First-principles data

La2CoSi (space group R3m), neutral Si interstitial, 28-atom cell, from the pure elements by GGA-PBEsol → formation energy -0.78 eV
Ti3Pd4Al (space group Pmma), neutral vacancy on the Ti sublattice (site 3 of 3), 32-atom cell, from the pure elements by BEEF-vdW (remark: doubtful: it includes the strain energy of another functional's geometry) → formation energy 0.85 eV
YPdGa2 (space group Cmcm), neutral Y-on-Pd antisite defect, 32-atom cell, from the pure elements by r²SCAN → formation energy 2.92 eV
LaTeO4F (space group C2/m), neutral O vacancy (site 3 of 3), 28-atom cell, from the pure elements by r²SCAN → formation energy 1.16 eV
Mo10Si5P (space group C2), neutral Si-on-Mo antisite (6-fold site), 32-atom cell, from the pure elements by PET-OMat-S (machine-learned potential) → formation energy 0.74 eV
Sn2GeSi (space group Cm), neutral Ge-on-Si antisite (site 1 of 3), 24-atom cell, from the pure elements by HSE (remark: doubtful: it includes the strain energy of another functional's geometry) → formation energy -0.16 eV
Sr2MgPd4Si3 (space group P-4m2), neutral Si interstitial, 40-atom cell, from the pure elements by GGA-PBEsol → formation energy 1.19 eV
defect wurtzite HC2N3, neutral vacancy on the H sublattice, 48-atom cell, from the pure elements by GGA-PBEsol → formation energy 2.45 eV
ZrNbW4 (space group F-43m), neutral vacancy on the Zr sublattice, 24-atom cell, from the pure elements by PET-OMAD-S (machine-learned potential) → formation energy 5.71 eV
MnPd5Si (space group P4/mmm), neutral vacancy on the Pd sublattice (11-fold site), 28-atom cell, from the pure elements by MACE-MPA-0 (machine-learned potential) → formation energy 1.58 eV
Cd2Hg3S3Se2 (space group Imm2), neutral Se vacancy (site 1 of 2), 30-atom cell, from the pure elements by PET-OMAD-S (machine-learned potential) → formation energy 1.78 eV
Ga5As4Sb (space group I-4m2), neutral Sb-on-Ga antisite defect (site 2 of 3), 30-atom cell, from the pure elements by HSE (remark: doubtful: it includes the strain energy of another functional's geometry) → formation energy 2.92 eV
BeLa3CrS7 (space group P63), neutral interstitial O atom, 24-atom cell, from the pure elements by TM (remark: not the ground state; doubtful: it includes the strain energy of another functional's geometry) → formation energy -1.31 eV
Sn3Ge3Se5Te (space group P1), neutral Sn-on-Ge antisite defect (next to 6 Se), 36-atom cell, from the pure elements by GGA-PBEsol → formation energy -0.39 eV
RhPdCu6 (space group P4/mmm), neutral Rh-on-Pd antisite, 32-atom cell, from the pure elements by MACE-MPA-0 (machine-learned potential) → formation energy 0.57 eV
Cd2HgSeTe2 (space group Cm), neutral vacancy on the Te sublattice (next to 2 Cd and 2 Hg), 36-atom cell, from the pure elements by PBEsol+D3 (remark: doubtful: it includes the strain energy of another functional's geometry) → formation energy 2.49 eV